Calculated properties

CdHgZnS3 in Pmm2 by DFT (PBEsol) => orientationally averaged effective hole mass (harmonic average) 0.215 mₑ, Hill shear modulus 21.26 GPa, E_VRH 57.61 GPa, Poisson's ratio (Voigt–Reuss–Hill average) 0.355, longitudinal sound speed in the polycrystalline material 4.057 km/s
AgAuCdSiS4 in I-4, tetragonal by mBJ => orientationally averaged effective hole mass (harmonic average) 1.125 mₑ
PbCd2SeTe2 in Cm, monoclinic by mBJ => orientationally averaged effective hole mass (harmonic average) 0.826 mₑ
KNaLiVTe4 in I-4, tetragonal by DFT (PBEsol) => orientationally averaged effective hole mass (harmonic average) 0.716 mₑ, second-order elastic constant C11 33.06 GPa, second-order elastic constant C12 18.16 GPa, second-order elastic constant C13 11.62 GPa, second-order elastic constant C33 18.04 GPa
Zr2SnGeO8 in Cmmm by DFT (PBEsol) => orientationally averaged effective hole mass (harmonic average) 1.756 mₑ, Hill shear modulus 98.78 GPa, E_VRH 255.6 GPa, Poisson's ratio (Voigt–Reuss–Hill average) 0.294, longitudinal sound speed in the polycrystalline material 7.587 km/s
Li2N3Br in P4/mbm, tetragonal by revTPSS (remark: doubtful) => orientationally averaged effective hole mass (harmonic average) 0.946 mₑ
Mg2Si2P3Bi in C2, monoclinic by PBEsol+D3 => orientationally averaged effective hole mass (harmonic average) 0.253 mₑ
MgSiO3 in P2_1/m, monoclinic by rVV10 (remark: doubtful) => orientationally averaged effective hole mass (harmonic average) 5.386 mₑ
ordered Sn0.25Ge0.5Si0.25S2 in P-4, tetragonal by DFT (PBEsol) (remark: doubtful) => orientationally averaged effective hole mass (harmonic average) 0.621 mₑ
ordered MgVI0.5Br3.5 in Cm, monoclinic by r2SCAN+D3(BJ) (remark: not the ground state) => orientationally averaged effective hole mass (harmonic average) 2.662 mₑ, maximum zone-centre vibrational frequency of the computational cell 281.4 1/cm, highest spin magnetic moment among all atomic sites 2.699 μB, MgVI4–MgVBr4 mixing energy (P2/m endmembers as reference) 5.696 meV per atom
ordered K1.5Rb0.5Sn0.5Ge0.5As2 in P1, triclinic by DFT (LDA) => orientationally averaged effective hole mass (harmonic average) 1.097 mₑ
Ga2AlAsSe3 in Cm by DFT (r2SCAN) => orientationally averaged effective hole mass (harmonic average) 0.748 mₑ
KLaSn2O6 in Imm2, orthorhombic by DFT (r2SCAN) => orientationally averaged effective hole mass (harmonic average) 1.649 mₑ
CuAg2C3N3Se3 in Cm, monoclinic by DFT (r2SCAN) => orientationally averaged effective hole mass (harmonic average) 0.596 mₑ, maximum zone-centre vibrational frequency of the computational cell 2202 1/cm
TeSe5 in C2, monoclinic by DFT (LDA) (remark: doubtful: the gap is so narrow that the bands may be inverted) => orientationally averaged effective hole mass (harmonic average) 0.157 mₑ
Ag3TaS3Te in R3m by DFT (r2SCAN) => orientationally averaged effective hole mass (harmonic average) 0.694 mₑ
ordered ZnS0.75Te0.25 in P3m1, trigonal by DFT (PBEsol) (remark: doubtful: the gap is so narrow that the bands may be inverted) => orientationally averaged effective hole mass (harmonic average) 0.241 mₑ
K2AsOF5 in I4mm by DFT (PBEsol) (remark: doubtful) => orientationally averaged effective hole mass (harmonic average) 3.875 mₑ
CaSc2O4 in Fd-3m by MS0 => orientationally averaged effective hole mass (harmonic average) 1.635 mₑ
Mg5S3Te2 in Imm2 by revTPSS => orientationally averaged effective hole mass (harmonic average) 0.590 mₑ
Ga4AlSb4As in I-4m2 by r2SCAN+SOC => orientationally averaged effective hole mass (harmonic average) 0.070 mₑ
Pb3Mg2S3Se2 in R3m, rhombohedral by DFT (r2SCAN) => orientationally averaged effective hole mass (harmonic average) 0.263 mₑ
CsHgBiBr3Cl3 in P1, triclinic by DFT (r2SCAN) (remark: doubtful) => orientationally averaged effective hole mass (harmonic average) 7.840 mₑ
NaNCO in R3m, rhombohedral, at 10 GPa by r2SCAN+rVV10 => orientationally averaged effective hole mass (harmonic average) 1.731 mₑ